DFT results

HLE17 predicts that Pb2AlTaO6 (space group P4/mmm) has a calculated minimum direct energy gap of 1.624 eV.
HSE06 predicts that InLiTe2 (space group R-3m, no. 166) (on the lattice of LiLuTe2) has a calculated minimum direct energy gap of 0.592 eV. When unstrained InLiTe2 (chalcopyrite, I-42d) is measured, the band gap is 1.46 eV.
DD-RSH-CAM gives CsRbTe2 (space group Pmc21) a calculated minimum direct energy gap of 2.393 eV.
HSE06 predicts that ZnCd2MgSe4 (space group Pm, no. 6) (at 2 GPa) has a calculated minimum direct energy gap of 2.182 eV.
mBEEF gives B2NP (space group P-4m2, no. 115) a calculated minimum direct energy gap of 1.644 eV.
HSE06 gives CsRb5Au2Br4 (space group C2/m) a calculated minimum direct energy gap of 3.753 eV.
HSE06 predicts that PbHf3O8 (space group Immm, no. 71) (-2% biaxial strain in the (001) plane) has a calculated minimum direct energy gap of 3.340 eV.
HSE06 gives Mg3ZnO4 (space group R-3m) (-1.6% uniaxial strain along [1-100]) a calculated minimum direct energy gap of 5.228 eV.
rMGGAC predicts that Y2CN2O2 (space group P6_3/mmc, no. 194) (+2.25% uniaxial strain along [0001]) has a calculated minimum direct energy gap of 4.794 eV.
RS-DDH predicts that GaAgSTe (space group Cc, no. 9) has a calculated minimum direct energy gap of 1.440 eV.
HSE06 predicts that TlAgS (space group P3m1, no. 156) (on the lattice of KTlS) has a calculated minimum direct energy gap of 1.019 eV.
r2SCAN0 gives Ca3S2Se (space group Immm, no. 71) a calculated minimum direct energy gap of 4.763 eV.
GW (G0W0 from PBE) gives Mg2SSe (space group R-3m, no. 166) (+1% biaxial strain in the (0001) plane) a calculated minimum direct energy gap of 4.022 eV.
HSE06 gives Rb2TeO2F4 (space group I4/m, no. 87) (-2.4% uniaxial strain along [001]) a calculated minimum direct energy gap of 5.323 eV.
DD-PBE0 gives VNa2KO4 (space group I-42m, no. 121) (at 7.5 GPa) a calculated minimum direct energy gap of 7.561 eV.
PBEsol predicts that Ge3Si (space group P-4m2, no. 115) (+3% uniaxial strain along [001]) (remark: doubtful: the gap is so narrow that the bands may be crossed or inverted) has a calculated minimum direct energy gap of 0.467 eV.